- polar orthorhombic (Pca21) HfO2 with N on 3.12% of the anion sites and compensating vacancies on 1.56% of the O sites, (111) film at 0% biaxial strain, Hf32O61N2 cell, uniform polarization reversal through the tetragonal structure: DFT-PBEsol (remark: the same calculation in r2SCAN+rVV10 missed its lab check; real films switch at far lower fields) intrinsic coercive field from the maximum slope of the switching path, forward 17.0 MV/cm, intrinsic coercive field from the maximum slope of the switching path, backward 13.3 MV/cm
- polar orthorhombic (Pca21) HfO2 with Gd on 6.25% of the cation sites and compensating vacancies on 1.56% of the O sites, (001) film at +3% biaxial strain, one quasi-random Hf30Gd2O63 cell, uniform polarization reversal with oxygen crossing the cation planes, through Pbcm: r2SCAN+rVV10 (remark: this method missed its lab check; real films switch at far lower fields) intrinsic coercive field from the maximum slope of the switching path, forward 16.9 MV/cm, intrinsic coercive field from the maximum slope of the switching path, backward 16.3 MV/cm
- polar orthorhombic (Pca21) HfO2 with Y on 12.5% of the cation sites and compensating vacancies on 3.12% of the O sites, with the dopants filling adjacent cation planes in turn, normal to the polar phase's b axis, stress-free, Hf28Y4O62 cell, uniform polarization reversal with the polar and spacer layers swapping roles: DFT-r2SCAN (remark: the same calculation in r2SCAN+rVV10 missed its lab check; real films switch at far lower fields) intrinsic coercive field from the maximum slope of the switching path, forward 12.2 MV/cm, intrinsic coercive field from the maximum slope of the switching path, backward 9.1 MV/cm
- polar orthorhombic HfO₂ (space group Pca2_1) with 6.25% of the cations replaced by Sr and 6.25% by Mo, cell relaxed to zero stress, single Hf₂₈Sr₂Mo₂O₆₄ SQS, all units switched together through Pbcm, oxygen penetrating the cation planes: DFT (LDA) (remark: the same calculation in r2SCAN+rVV10 missed its lab check; real films switch at far lower fields) intrinsic coercive field from the maximum slope of the switching path, forward 17.7 MV/cm, intrinsic coercive field from the maximum slope of the switching path, backward 17.5 MV/cm
- Pca2₁ ZrO₂ with an uncompensated oxygen-vacancy concentration of 3.12% of the O sublattice, biaxially strained (0%) (001) film, Zr₃₂O₆₂ cell, single-domain reversal with the polar and non-polar spacer layers swapping roles: DFT (LDA) (remark: the same calculation in r2SCAN+rVV10 missed its lab check; real films switch at far lower fields) intrinsic coercive field from the maximum slope of the switching path, forward 11.5 MV/cm, intrinsic coercive field from the maximum slope of the switching path, backward 8.0 MV/cm
- HfO₂ (orthorhombic, Pca21, polar) with 1.56% of the anions replaced by N and 1.56% by H, stress-free conditions, Hf₃₂O₆₂NH computational cell, concerted polarization reversal of the whole cell via the tetragonal state: DFT (LDA) (remark: the same calculation in r2SCAN+rVV10 missed its lab check; real films switch at far lower fields) intrinsic coercive field from the maximum slope of the switching path, forward 18.4 MV/cm, intrinsic coercive field from the maximum slope of the switching path, backward 17.7 MV/cm
- wurtzite Al₀.₇₅Sc₀.₂₅N with substitutional Si (2.08% of cations) and substitutional C (2.08% of anions), zero stress, one Al₃₅Sc₁₂SiCN₄₇ SQS supercell, coherent switching path through the planar layered-hexagonal structure: r2SCAN+rVV10 (remark: this method missed its lab check; real films switch at far lower fields) intrinsic coercive field from the maximum slope of the switching path, forward 17.0 MV/cm, intrinsic coercive field from the maximum slope of the switching path, backward 16.3 MV/cm
- polar o-HfO₂ with 12.5% of the cations replaced by Sc and 3.12% of the O sites left vacant as compensation, ε = +2% (biaxial), (001) film, Hf₂₈Sc₄O₆₂ SQS supercell, uniform P reversal, oxygen moving across the cation planes via a Pbcm structure: DFT-PBEsol (remark: the same calculation in r2SCAN+rVV10 missed its lab check; includes an atom's hop to another site; real films switch at far lower fields) intrinsic coercive field from the maximum slope of the switching path, forward 16.1 MV/cm, intrinsic coercive field from the maximum slope of the switching path, backward 17.5 MV/cm
- Ca-doped polar orthorhombic (Pca2_1) ZrO₂ with Ca on 3.12% of cation sites, compensating vacancies on 1.56% and uncompensated vacancies on 3.12% of the O sites, mechanically free, single SQS configuration Zr₃₁CaO₆₁, uniform polarization flip, spacer layers turn polar and polar layers turn into spacers: DFT-r2SCAN (remark: the same calculation in r2SCAN+rVV10 missed its lab check; an electronic state is unsure; real films switch at far lower fields) intrinsic coercive field from the maximum slope of the switching path, forward 7.1 MV/cm, intrinsic coercive field from the maximum slope of the switching path, backward 3.1 MV/cm
- polar o-Hf₀.₅Zr₀.₅O₂ with 3.12% of the cations replaced by Be and 1.56% of the O sites left vacant as compensation, 0% biaxially strained (001) film, disorder represented by a single Zr₁₆Hf₁₅BeO₆₃ SQS, concerted polarization flip, polar and spacer layers exchanging roles: DFT (LDA) (remark: the same calculation in r2SCAN+rVV10 missed its lab check; real films switch at far lower fields) intrinsic coercive field from the maximum slope of the switching path, forward 10.4 MV/cm, intrinsic coercive field from the maximum slope of the switching path, backward 9.9 MV/cm
- polar o-ZrO₂ with 6.25% of the cations replaced by Er and 1.56% of the O sites left vacant as compensation, (111) epitaxial film, biaxial strain of +2%, alloy modelled by one Zr₃₀Er₂O₆₃ SQS, spatially uniform switching via a tetragonal structure: DFT (LDA) (remark: the same calculation in r2SCAN+rVV10 missed its lab check; real films switch at far lower fields) intrinsic coercive field from the maximum slope of the switching path, forward 6.8 MV/cm, intrinsic coercive field from the maximum slope of the switching path, backward 5.7 MV/cm
- polar orthorhombic ZrO₂ (space group Pca2_1) with 6.25% of the cations replaced by Y and 3.12% by Mo, cell relaxed to zero stress, single Zr₂₉Y₂MoO₆₄ SQS, all units switched together through Pbcm, oxygen penetrating the cation planes: r2SCAN+rVV10 (remark: this method missed its lab check; real films switch at far lower fields) intrinsic coercive field from the maximum slope of the switching path, forward 13.7 MV/cm, intrinsic coercive field from the maximum slope of the switching path, backward 13.7 MV/cm
- Ti-alloyed polar Pca2₁ Hf₀.₅Zr₀.₅O₂ with Ti on 12.5% of cation sites, ε = 0% (biaxial), (111) film, Hf₁₄Zr₁₄Ti₄O₆₄ SQS supercell, uniform P reversal, oxygen moving across the cation planes via a Pbcm structure: DFT (LDA) (remark: the same calculation in r2SCAN+rVV10 missed its lab check; real films switch at far lower fields) intrinsic coercive field from the maximum slope of the switching path, forward 14.5 MV/cm, intrinsic coercive field from the maximum slope of the switching path, backward 15.4 MV/cm
- wz-GaN:Be,Si with 16.7% Be and 16.7% Si as percentages of all cation sites, zero stress, one Ga₃₂Be₈Si₈N₄₈ SQS supercell, coherent switching path through the planar layered-hexagonal structure: DFT (LDA) (remark: the same calculation in r2SCAN+rVV10 missed its lab check; real films switch at far lower fields) intrinsic coercive field from the maximum slope of the switching path, forward 40.5 MV/cm, intrinsic coercive field from the maximum slope of the switching path, backward 41.3 MV/cm
- wz-ZnO:Na,In with 8.33% Na and 8.33% In as percentages of all cation sites, zero stress, one Zn₄₀Na₄In₄O₄₈ SQS supercell, coherent switching path through the planar layered-hexagonal structure: DFT-r2SCAN (remark: the same calculation in r2SCAN+rVV10 missed its lab check; real films switch at far lower fields) intrinsic coercive field from the maximum slope of the switching path, forward 12.5 MV/cm, intrinsic coercive field from the maximum slope of the switching path, backward 10.5 MV/cm
- polar o-HfO₂ with 6.25% of the cations replaced by Lu and 1.56% of the O sites left vacant as compensation, ε = -2% (biaxial), (111) film, Hf₃₀Lu₂O₆₃ SQS supercell, uniform P reversal, oxygen moving across the cation planes via a Pbcm structure: DFT-PBEsol (remark: the same calculation in r2SCAN+rVV10 missed its lab check; real films switch at far lower fields) intrinsic coercive field from the maximum slope of the switching path, forward 18.6 MV/cm, intrinsic coercive field from the maximum slope of the switching path, backward 20.9 MV/cm
- polar o-HfO₂ with 6.25% of the cations replaced by La and 1.56% of the O sites left vacant as compensation, ε = -2% (biaxial), (111) film, Hf₃₀La₂O₆₃ SQS supercell, uniform P reversal, oxygen moving across the cation planes via a Pbcm structure: DFT-PBEsol (remark: the same calculation in r2SCAN+rVV10 missed its lab check; real films switch at far lower fields) intrinsic coercive field from the maximum slope of the switching path, forward 16.2 MV/cm, intrinsic coercive field from the maximum slope of the switching path, backward 16.5 MV/cm
- polar orthorhombic (Pca21) ZrO2 with La on 6.25% of the cation sites and compensating vacancies on 1.56% of the O sites, (111) film at -2% biaxial strain, one quasi-random Zr30La2O63 cell, uniform polarization reversal with oxygen crossing the cation planes, through Pbcm: DFT-r2SCAN (remark: the same calculation in r2SCAN+rVV10 missed its lab check; real films switch at far lower fields) intrinsic coercive field from the maximum slope of the switching path, forward 13.6 MV/cm, intrinsic coercive field from the maximum slope of the switching path, backward 13.5 MV/cm
- wz-AlN:Mg,Si with 16.7% Mg and 16.7% Si as percentages of all cation sites, (0001) epitaxial film, biaxial strain of +3%, alloy modelled by one Al₃₂Mg₈Si₈N₄₈ SQS, spatially uniform P reversal passing through hexagonal BN-like layers: DFT-r2SCAN (remark: the same calculation in r2SCAN+rVV10 missed its lab check; real films switch at far lower fields) intrinsic coercive field from the maximum slope of the switching path, forward 26.9 MV/cm, intrinsic coercive field from the maximum slope of the switching path, backward 26.8 MV/cm
- polar orthorhombic (Pca21) ZrO2 with Si on 3.12% of the cation sites and Sn on 3.12% of the cation sites, stress-free, one quasi-random Zr30SiSnO64 cell, uniform polarization reversal with the polar and spacer layers swapping roles: r2SCAN+rVV10 (remark: this method missed its lab check; real films switch at far lower fields) intrinsic coercive field from the maximum slope of the switching path, forward 6.0 MV/cm, intrinsic coercive field from the maximum slope of the switching path, backward 5.9 MV/cm
- wurtzite GaN with Zn on 16.7% of the cation sites and Zr on 16.7% of the cation sites, (0001) film at +2% biaxial strain, one quasi-random Ga32Zn8Zr8N48 cell, uniform polarization reversal through the layered hexagonal structure: DFT (LDA) (remark: the same calculation in r2SCAN+rVV10 missed its lab check; real films switch at far lower fields) intrinsic coercive field from the maximum slope of the switching path, forward 24.1 MV/cm, intrinsic coercive field from the maximum slope of the switching path, backward 23.9 MV/cm
- polar orthorhombic Hf₀.₅Zr₀.₅O₂ (space group Pca2_1) with 12.5% of the cations replaced by Y and 6.25% by Mo, stress-free, one Hf₁₃Zr₁₃Y₄Mo₂O₆₄ SQS, homogeneous ferroelectric reversal along the tetragonal-mediated path: r2SCAN+rVV10 (remark: this method missed its lab check; the tetragonal structure is distorted; real films switch at far lower fields) intrinsic coercive field from the maximum slope of the switching path, forward 9.4 MV/cm, intrinsic coercive field from the maximum slope of the switching path, backward 9.1 MV/cm
- HfO₂ (orthorhombic, Pca21, polar) with 1.56% of the anions replaced by Se, stress-free conditions, Hf₃₂O₆₃Se computational cell, concerted polarization reversal of the whole cell via the tetragonal state: DFT-PBEsol (remark: the same calculation in r2SCAN+rVV10 missed its lab check; the tetragonal structure is no minimum here, so the path may pass by others; real films switch at far lower fields) intrinsic coercive field from the maximum slope of the switching path, forward 15.5 MV/cm, intrinsic coercive field from the maximum slope of the switching path, backward 15.5 MV/cm
- polar orthorhombic (Pca21) Hf0.25Zr0.75O2 with Ba on 6.25% of the cation sites and compensating vacancies on 3.12% of the O sites, stress-free, one quasi-random Zr23Hf7Ba2O62 cell, uniform polarization reversal with oxygen crossing the cation planes, through Pbcm: DFT-PBEsol (remark: the same calculation in r2SCAN+rVV10 missed its lab check; real films switch at far lower fields) intrinsic coercive field from the maximum slope of the switching path, forward 15.8 MV/cm, intrinsic coercive field from the maximum slope of the switching path, backward 15.8 MV/cm